the reaction HCl* + O* → OH* + Cl* on Si-terminated IrSi(011) (axes b < a < c)
functional: harmonic transition-state theory on optB88-vdW//rev-vdW-DF2
remark: the same calculation in rev-vdW-DF2 missed its lab check on barriers
log10(kf/s⁻¹) at 200 °C, per site at unit coverages: 11.3
log10(kf/s⁻¹) at 300 °C, per site at unit coverages: 11.6
log10(kf/s⁻¹) at 400 °C, per site at unit coverages: 11.8
lg(k_rev/s⁻¹) at 300 °C, site-normalised, unit coverages: -8.1